First-principles data

At the r2SCAN level, Mg2MoO7Se in #4 (at 600 K) shows a median mean free path of heat-carrying phonons of 8.8 nm, a median heat-carrier speed of 2.5 km/s and a median phonon lifetime (heat-carrying modes) of 2.8 ps.